Calculations on CsBaBi (Pnma, orthorhombic) with r2SCAN+rVV10, under hydrostatic pressure yield a bulk modulus K under hydrostatic loading of 17 GPa. Calculations on BeB2S4 (I-4, tetragonal) with r2SCAN, under hydrostatic pressure yield a bulk modulus K under hydrostatic loading of 96 GPa.